{"formula": "monoclinic Cl2V", "sg": "No. 12", "case": "[010], [001] shear strain component = +1.5%", "xc": "HISS", "magnetic moment [μB/atom]": 0.00}
{"formula": "tetragonal Ga2SeSi", "sg": "No. 122", "case": "under biaxial strain of +1% in the (100) plane, other dimensions fixed", "xc": "r²SCAN", "energy relative to the unstrained cell [meV/atom]": 2.046, "mean in-plane stress, positive in tension [GPa]": 1.385}
{"formula": "tetragonal AsCl4FFr2O", "sg": "No. 107", "xc": "HSE", "lattice constant c [Å]": 10.78, "density [g/cm³]": 4.179, "mean distance to the nearest neighbour [Å]": 2.420, "shortest distance from O to its first shell of neighbours [Å]": 1.651, "longest distance from O to its first shell of neighbours [Å]": 1.651}
{"formula": "MoW3O12", "sg": "Cm", "xc": "PBE0", "calculated band gap [eV]": 3.29}
{"formula": "BaSr2ZrAl2O9", "sg": "P-3m1", "xc": "MS-B86bl", "formation energy [eV/atom]": -2.71}
{"formula": "triclinic Hg6S2SeTe3", "sg": "No. 1", "xc": "HSE", "volume [Å³/atom]": 31.1}
{"formula": "rhombohedral F3Na3O3Te", "sg": "No. 146", "xc": "r²SCAN", "lowest optical phonon at the zone centre (negative if imaginary) [cm⁻¹]": 132.8}
{"formula": "tetragonal CHf3N3Nb", "sg": "No. 123", "xc": "GGA-PBEsol", "resistivity at 300 K [μΩ cm]": 17.5}
{"formula": "3R-MoS2", "sg": "R3m", "case": "+3% uniaxial strain along [0001], other dimensions held", "xc": "r2SCAN+D3(BJ)", "energy relative to the unstrained cell [meV/atom]": 1.707, "uniaxial stress, positive in tension [GPa]": 1.175}
{"formula": "ZrTiNSe", "sg": "R3m", "xc": "PET-OMat-S (machine-learned potential)", "elastic constant C44 [GPa]": 100.0, "Poisson's ratio (Hill average)": 0.259, "longitudinal speed of sound in a polycrystal [km/s]": 6.379, "transverse speed of sound in a polycrystal [km/s]": 3.640, "elastic Debye temperature [K]": 491.8}
{"formula": "monoclinic GeMoSi5Ti2", "sg": "No. 5", "xc": "PET-MAD-S 1.6 (machine-learned potential)", "volume [Å³/atom]": 13.9}
{"formula": "trigonal BBrO3Pb2", "sg": "No. 150", "xc": "r²SCAN", "volume [Å³/atom]": 20.9}